Crystal	Symmetry	Functional	Reflectance at a wavelength of 450 nm [%]	Reflectance at a wavelength of 550 nm [%]	Reflectance at a wavelength of 633 nm [%]	Reflectance at a wavelength of 650 nm [%]
Mg₁₃Ga₃	Amm2	r2SCAN	86	86	86	86
LaNiZn4	P-6m2	r2SCAN	55	57	53	54
Co₄Pt₃	I4/mmm	r2SCAN	65	71	71	71
ZrPd3Ge2	Pmc21	r2SCAN	48	47	47	48
Zr6CuSn2	P-62m	r2SCAN	41	54	53	52
Ag₃IrBr₈	R3̄m	r²SCAN+rVV10	12	12	10	11
Er₃Ag₃Ga₈	Immm	r2SCAN	60	60	61	60
RhInSb	F-43m	r2SCAN	55	50	48	47
Zr₂PdGa	Amm2	r2SCAN	45	52	53	53
V₄Mo₃Cr	P4/mmm	r2SCAN	58	60	57	57
RhPdPtSn	F4̄3m	r2SCAN	50	56	54	54
AgAuIn	I4mm	r2SCAN	68	68	77	79
ScNi₄Al₃	R3̄m	r2SCAN	42	47	50	51
Y₃AuAl₃Sn₂	P6̄2m	r2SCAN	52	53	52	52
NbMnRuGe	F4̄3m	r2SCAN	54	62	59	59
SrGaGe	P6₃/mmc	r2SCAN	42	41	43	43
NbNi₆Te₂	I4mm	r2SCAN	54	56	59	58
HfTa2Ga	Cmcm	r2SCAN	45	52	57	58
YPt₄Ag	F4̄3m	r2SCAN	62	55	55	56
TmAu₂	I4/mmm	r2SCAN	39	60	55	54
Lu5Ga3O	I4/mcm	r2SCAN	47	59	62	62
Y₄SnPS₂	P2/m	r2SCAN	33	31	32	33
CaAg	Pnma	r2SCAN	69	71	68	68
ScAu2Zn2Ga2	R-3m	r2SCAN	49	50	57	58
Mg₃Ag₂In₃	R32	r2SCAN	80	78	76	75
Hf₂Pd₉Zn	P4/mmm	r2SCAN	62	59	57	56
W2RuIr5	Amm2	r2SCAN	60	59	57	57
Nb₇Au	P4/mmm	r2SCAN	56	65	67	67
LaPdAgAl₂	P4/nmm	r2SCAN	49	57	58	61
Sr₂MgSn₆	P3̄m1	r2SCAN	63	63	60	61
BaRhIrGa₂	P4/nmm	r2SCAN	57	55	54	55
V₄Mn₅Fe	P4/mmm	r2SCAN	49	47	46	47